crystal; space group; expt.; method; formation energy [eV per atom]
AuIn; P6₃/mmc, hexagonal; AuIn (phase not stated): formation enthalpy -10.8 kcal/mol (298.15 K); PBEsol; -0.22